| formula | space group | system | theory | remark | isotropic hyperfine coupling constant of ¹⁷⁷Hf [MHz] | ¹⁷⁷Hf anisotropic hyperfine parameter b (A∥ = a + 2b) [MHz] |
|---|---|---|---|---|---|---|
| ferroelectric orthorhombic hafnium dioxide | - | complex of Hf-site Al and an O vacancy defect, charge +2, spin 1/2, on the O site with 4 Hf at a mean 2.18 Å, about C1 symmetry, nucleus: Hf with 7 O at 2.04 to 2.50 Å, 2.5 Å from the atom with the most spin | DD-PBE0 on HSE06 geometries | the electron may be partly the host's own; the isotropic part lacks core polarization | -8.16 | 0.35 |
| HZO | Pc | complex of Zr-site Al and Hf-site W, polar orthorhombic phase, Hf and Zr in alternate (001) planes, charge -1, spin 1, about C1 symmetry, nucleus: Hf with 7 O at 2.05 to 2.25 Å, 3.53 Å from the atom with the most spin | PBEsol on HSE06 geometries | hardly checked against measurements for such a metal; the isotropic part lacks core polarization | 4.92 | 0.35 |